chalcopyrite LiAlTe$_{2}$, Te vacancy
functional: r²SCAN+rVV10 with HSE06 band edges
ZPL position for electron capture by a center of charge +2: 1.95 eV
relaxation energy for electron capture in charge state +2: 0.68 eV
mean phonon energy E$_{ph}$ for capture of an electron by the +2 charge state: 12 meV
lower-bound Huang-Rhys factor for capture of an electron by the defect with charge +2: 59.2
classical barrier for nonradiative electron capture in the +2 charge state: 0.59 eV
luminescence band maximum for radiative capture of an electron by the defect with charge +2: 1.27 eV

tetragonal Hf$_{4}$NiP (P4/mcc), (001)-oriented surface, terminated by half a layer of NiP over 4 Hf
functional: DFT-r2SCAN
directionally averaged tensile surface stress: 1.2 N/m

Sr3TiO5 (I4/mcm), (111) surface, ending in half a plane of Sr2Ti2 over SrO3
functional: DFT-r2SCAN
calculated surface band gap: 1.22 eV

orthorhombic CHKN$_{2}$ (P2$_{1}$2$_{1}$2$_{1}$), (011)-oriented surface, terminated by H over NH
functional: r²SCAN+rVV10
outward relaxation of surface H atoms relative to the slab center: 0.56 Å

Al4Sb3As (P-43m), Al vacancy
functional: r²SCAN+rVV10 with HSE06 band edges
remark: further charges may be stable
number of singly occupied orbitals in the +1 charge state: 0.00
number of singly occupied orbitals in the 0 charge state: 1
number of singly occupied orbitals in the -1 charge state: 2
number of singly occupied orbitals in the -2 charge state: 1
number of singly occupied orbitals in the -3 charge state: 0.00

hexagonal BaGeTeO$_{6}$ (P$\bar{6}$c2), substitutional F on the O site
functional: DFT-HSE06
(+/0) CTL above the VBM: 3.68 eV
donor ionization energy (+/0): 1.27 eV
acceptor ionization energy (0/−): 3.70 eV
(0/−) CTL below the CBM: 1.25 eV

CuZn2AlTe4 (I-42m)
functional: r²SCAN+rVV10
cell volume per atom: 27.6 Å^3/atom

orthorhombic Bi$_{2}$FeSbO$_{8}$ (Cmmm), (110)-oriented surface, terminated by half a layer of Bi over 2 O
functional: DFT-r2SCAN
surface energy γ: 0.59 J m-2

tetragonal AgMg$_{2}$AlS$_{4}$ (I$\bar{4}$2m), neutral Ag vacancy, Ag-rich
functional: DFT-r2SCAN
unrelaxed defect formation energy: 1.80 eV

rhombohedral Mg$_{2}$Ni$_{3}$Ga (R$\bar{3}$m), (01$\bar{1}$2)-oriented surface, terminated by NiGa over Mg
functional: DFT-r2SCAN
workfunction: 4.45 eV

tetragonal K$_{3}$O(NO$_{2}$) (I4cm), (310)-oriented surface, terminated by K over K$_{2}$O$_{2}$, from the bulk band edges
functional: DFT-HSE06
electron affinity: 1.50 eV

monoclinic BiCdS$_{2}$Br (C2/m), substitutional N on the S site, site 4i at 0.08 0 0.76, in the growth that favours it most
functional: r²SCAN with HSE06 band edges
remark: further charges may be stable
midgap formation energy: 2.73 eV